* amorphous HfO2 with 6.7 OH/nm², reaction O-H* + Hf(OiPr)4 → O-Hf(OiPr)3* + iPrOH (Hf(OiPr)4 = tetraisopropoxohafnium) at a full inhibitor layer of (dimethylamino)trimethylsilane (bound by SiMe3(NMe2) + H* → SiC3H9* + C2H7N; 2.5 per nm²), 10 Pa gas pressure, 1.19 nm² cell: transition-state theory on ωB97M-V//r2SCAN+rVV10 (remark: not checked against measurements; a surface atom is drawn up, over an unknown barrier; one patch of a glass that a learned potential made; with estimated vibrations) Arrhenius activation energy for product desorption into the gas phase at 250 °C 0.70 eV, log10 of the desorption rate constant of the gaseous product in s⁻¹ at 250 °C 10.6
* amorphous SiO2 with 4.1 OH/nm², reaction [C7H5O2]* + Ru(tmm)(CO)3 → [C7H5O2]Ru(tmm)(CO)2* + CO (Ru(tmm)(CO)3 = tricarbonyl(trimethylenemethane)ruthenium) at a full inhibitor layer of benzoic acid (bound by PhCOOH + OH* → C7H5O2* + H2O; 3.4 per nm²), less one molecule per cell,, 10 Pa gas pressure, 1.45 nm² cell: transition-state theory on rev-vdW-DF2//r2SCAN+rVV10 (remark: not checked against measurements; one patch of a glass that a learned potential made; the slab has a lower form; with estimated vibrations) Arrhenius activation energy for product desorption into the gas phase at 250 °C 0.09 eV, log10 of the desorption rate constant of the gaseous product in s⁻¹ at 250 °C 12.1
* amorphous Si3N4, surface groups: 4.3 NH2/nm² + 4.3 NH/nm², reaction N-H* + Cu(dmap)2 → N-Cu(dmap)* + Hdmap (Cu(dmap)2 = bis(1-dimethylamino-2-propoxo)copper), 10 Pa gas pressure, 2.33 nm² cell: transition-state theory on ωB97M-V//r2SCAN+rVV10 (remark: not checked against measurements; its edge-sharing tetrahedra may be unusually reactive; one patch of a glass that a learned potential made; the slab has a lower form) Arrhenius activation energy for product desorption into the gas phase at 250 °C 0.98 eV, log10 of the desorption rate constant of the gaseous product in s⁻¹ at 250 °C 10.4
* Si(110) surface with each topmost Si atom capped by one hydrogen atom, reaction Si-H* + Hf(MeCp)2Me(OMe) → Si-Hf(MeCp)2(OMe)* + CH4 (Hf(MeCp)2Me(OMe) = methoxo(methyl)bis(methylcyclopentadienyl)hafnium), 10 Pa gas pressure, 1.25 nm² cell: transition-state theory on r2SCAN+rVV10 (remark: not checked against measurements) Arrhenius activation energy for product desorption into the gas phase at 250 °C 0.06 eV, lg(A/s⁻¹), desorption of the gaseous product, T = 250 °C 13.1, log10 of the desorption rate constant of the gaseous product in s⁻¹ at 250 °C 12.6
* bare Cu(111) surface, reaction [C6H6N]* + HfCp2Me2 → Me* + [C6H6N]Hf(C5H5)2Me (HfCp2Me2 = bis(cyclopentadienyl)dimethylhafnium) at a full inhibitor layer of aniline (bound by aniline → C6H6N* + ½ H2; 5.4 per nm²), less one molecule per cell,, 10 Pa gas pressure, 1.48 nm² cell: transition-state theory on r2SCAN+rVV10 (remark: not checked against measurements; a surface atom is drawn up, over an unknown barrier; with estimated vibrations) Arrhenius activation energy for product desorption into the gas phase at 250 °C 1.17 eV, lg(A/s⁻¹), desorption of the gaseous product, T = 250 °C 18.9, log10 of the desorption rate constant of the gaseous product in s⁻¹ at 250 °C 7.6
* bare W(110) surface, reaction CHO2* + H2 → HCOOH + H* at a full inhibitor layer of HCOOH (bound by HCOOH → CHO2* + ½ H2; 7.4 per nm²), 10 Pa gas pressure, 1.48 nm² cell: transition-state theory on rev-vdW-DF2//r2SCAN+rVV10 (remark: r2SCAN+rVV10 missed its lab check on layers' densities and losses) Arrhenius activation energy for product desorption into the gas phase at 250 °C 0.94 eV, log10 of the desorption rate constant of the gaseous product in s⁻¹ at 250 °C 8.2
* amorphous MoO3 with 4.1 OH per nm² (a model of molybdenum's native oxide), carrying the product of O-H* + Mo(NMe2)4 → O-Mo(NMe2)3* + HNMe2, reaction Mo(NMe2)3* + H2 → MoH(NMe2)2* + HNMe2, 10 Pa gas pressure, 1.46 nm² cell: transition-state theory on optB88-vdW//r2SCAN+rVV10 (remark: not checked against measurements; a structure isn't fully relaxed; its electronic state is in doubt; one patch of a glass that a learned potential made; the precursor's own reaction is doubtful) Arrhenius activation energy for product desorption into the gas phase at 250 °C 0.65 eV, log10 of the desorption rate constant of the gaseous product in s⁻¹ at 250 °C 10.9
* TiN(111) capped with a complete F layer in place of the next N layer, reaction F* + HfCp(NMe2)3 → NMe2* + Hf(C5H5)F(NMe2)2 (HfCp(NMe2)3 = (cyclopentadienyl)tris(dimethylamido)hafnium), 10 Pa gas pressure, 0.93 nm² cell: transition-state theory on optB88-vdW//r2SCAN+rVV10 (remark: not checked against measurements) Arrhenius activation energy for product desorption into the gas phase at 250 °C 0.79 eV, log10 of the desorption rate constant of the gaseous product in s⁻¹ at 250 °C 10.9
* rutile SnO2(110) terminated by 4.7 terminal and 4.7 bridging OH groups per nm², reaction O-H* + HfCl4 → O-HfCl3* + HCl, 10 Pa gas pressure, 1.29 nm² cell: transition-state theory on optB88-vdW//r2SCAN+rVV10 (remark: not checked against measurements; sensitive to the slab's thickness) Arrhenius activation energy for product desorption into the gas phase at 250 °C 0.36 eV, log10 of the desorption rate constant of the gaseous product in s⁻¹ at 250 °C 12.0
* amorphous Ta2O5 surface of 4.7 OH/nm² carrying the O-MoOCl3* product of the MoOCl4 step O-H* + MoOCl4 → O-MoOCl3* + HCl, reaction MoOCl3* + H2 → MoHOCl2* + HCl, 10 Pa gas pressure, 1.27 nm² cell: transition-state theory on r2SCAN+rVV10 (remark: not checked against measurements; one patch of a glass that a learned potential made; the precursor's own reaction is doubtful; the slab has a lower form) Arrhenius activation energy for product desorption into the gas phase at 250 °C 0.38 eV, lg(A/s⁻¹), desorption of the gaseous product, T = 250 °C 14.8, log10 of the desorption rate constant of the gaseous product in s⁻¹ at 250 °C 11.2
* wurtzite CoO(0001) with 5.7 bridging OH per nm² (a model of cobalt's native oxide), carrying the product of O-H* + RuCpEt(CO)2 → O-RuEt(CO)2* + CpH, reaction RuEt(CO)2* + H2 → RuH(CO)2* + C2H6, 1.40 nm² cell, gas at 10 Pa: transition-state theory on optB88-vdW//r2SCAN+rVV10 (remark: not checked against measurements; this method nearly closes the oxide's gap) Arrhenius activation energy for product desorption into the gas phase at 250 °C 0.23 eV, log10 of the desorption rate constant of the gaseous product in s⁻¹ at 250 °C 11.6
* native oxide of tungsten, modeled as amorphous WO3 with 4.1 OH per nm², reaction C5H13O3Si* + H* → C5H14O3Si at a full inhibitor layer of trimethoxy(propyl)silane (bound by Si(nPr)(OMe)3 + H* → SiC5H13O2* + CH4O; 2.0 per nm²), lateral cell area: 1.46 nm²: transition-state theory on HSE06-D3(BJ)//r2SCAN+rVV10 (remark: r2SCAN+rVV10 missed its lab check on layers' densities and losses; one patch of a glass that a learned potential made; other bonds change too; the reference surface relaxed to a lower form) Arrhenius activation energy for product desorption into the gas phase at 250 °C 1.64 eV, log10 of the desorption rate constant of the gaseous product in s⁻¹ at 250 °C 4.6
* bare Ru(0001) surface, reaction [C2H3O2]* + Ru(acac)2(CO)2 → [C2H3O2]Ru(acac)2(CO)* + CO (Ru(acac)2(CO)2 = bis(acetylacetonato)dicarbonylruthenium) at a full inhibitor layer of acetic acid (bound by AcOH → C2H3O2* + ½ H2; 7.6 per nm²), less one molecule per cell,, 10 Pa gas pressure, 1.57 nm² cell: transition-state theory on optB88-vdW//r2SCAN+rVV10 (remark: not checked against measurements; the separated products may be too high; with estimated vibrations) Arrhenius activation energy for product desorption into the gas phase at 250 °C 0.36 eV, log10 of the desorption rate constant of the gaseous product in s⁻¹ at 250 °C 12.0
* bare Pt(111) surface, reaction C6H15O3Si* + H2 → Si(nPr)(OMe)3 + H* at a full inhibitor layer of trimethoxy(propyl)silane (bound by Si(nPr)(OMe)3 → SiC6H15O3* + ½ H2; 1.8 per nm²), 10 Pa gas pressure, 1.67 nm² cell: transition-state theory on r2SCAN+rVV10 (remark: this method missed its lab check on layers' densities and losses) Arrhenius activation energy for product desorption into the gas phase at 250 °C 1.25 eV, lg(A/s⁻¹), desorption of the gaseous product, T = 250 °C 18.6, log10 of the desorption rate constant of the gaseous product in s⁻¹ at 250 °C 6.5
* amorphous Si2N2O with 1.7 NH2, 3.4 OH and 3.4 NH per nm², reaction O-H* + RuCp2 → O-Ru(C5H5)* + CpH (RuCp2 = bis(cyclopentadienyl)ruthenium), 1.18 nm² cell, gas at 10 Pa: transition-state theory on optB88-vdW//r2SCAN+rVV10 (remark: not checked against measurements; its edge-sharing tetrahedra may be unusually reactive; one patch of a glass that a learned potential made; the slab has a lower form) Arrhenius activation energy for product desorption into the gas phase at 250 °C 1.51 eV, log10 of the desorption rate constant of the gaseous product in s⁻¹ at 250 °C 4.4
* disordered RuO2 on Ru(0001) with an OH density of 3.8 nm⁻² (ruthenium native-oxide model), reaction C5H7O2* + H* → Hacac at a full inhibitor layer of acetylacetone (enol) (bound by Hacac + OH* → C5H7O2* + H2O; 2.5 per nm²), lateral cell area: 1.57 nm²: transition-state theory on rev-vdW-DF2//r2SCAN+rVV10 (remark: r2SCAN+rVV10 missed its lab check on layers' densities and losses; its electronic state is in doubt; one patch of a glass that a learned potential made; other bonds change too) Arrhenius activation energy for product desorption into the gas phase at 250 °C 0.74 eV, log10 of the desorption rate constant of the gaseous product in s⁻¹ at 250 °C 12.5
* O-precovered Mo(110) (θ = 0.5 ML, threefold hollows, 2×1 structure), reaction [C4H9S]* + MoO2Cl2 → Cl* + [C4H9S]MoO2Cl at a full inhibitor layer of butanethiol (bound by BuSH → C4H9S* + ½ H2; 5.0 per nm²), less one molecule per cell,, 10 Pa gas pressure, 1.82 nm² cell: transition-state theory on optB88-vdW//r2SCAN+rVV10 (remark: not checked against measurements; the reference layer relaxed to a lower form; the separated products may be too high; with estimated vibrations) Arrhenius activation energy for product desorption into the gas phase at 400 °C 1.66 eV, log10 of the desorption rate constant of the gaseous product in s⁻¹ at 400 °C 7.1
* amorphous Al2O3 with 7.2 OH/nm², reaction O-H* + MoO2(acac)2 → O-MoO2(acac)* + Hacac (MoO2(acac)2 = bis(acetylacetonato)dioxomolybdenum) at a full inhibitor layer of bis(dimethylamino)dimethylsilane (bound by SiMe2(NMe2)2 + H* → SiC4H12N* + C2H7N; 1.8 per nm²), less one molecule per cell,, 10 Pa gas pressure, 1.11 nm² cell: transition-state theory on rev-vdW-DF2//r2SCAN+rVV10 (remark: not checked against measurements; one patch of a glass that a learned potential made; the slab has a lower form; with estimated vibrations) Arrhenius activation energy for product desorption into the gas phase at 250 °C 0.62 eV, log10 of the desorption rate constant of the gaseous product in s⁻¹ at 250 °C 12.0
* AlN(0001), with NH2 on three in four of the top Al atoms and NH3 on the rest, carrying the product of N-H* + Ru(EtCp)(dmpd) → N-Ru(EtCp)* + Hdmpd, reaction Ru(EtCp)* + H2 → RuH* + EtCpH, 10 Pa gas pressure, 1.00 nm² cell: transition-state theory on rev-vdW-DF2//r2SCAN+rVV10 (remark: not checked against measurements; a structure isn't fully relaxed; the polar slab has an unscreened field; the precursor's own reaction is doubtful) Arrhenius activation energy for product desorption into the gas phase at 250 °C 2.13 eV, log10 of the desorption rate constant of the gaseous product in s⁻¹ at 250 °C -2.0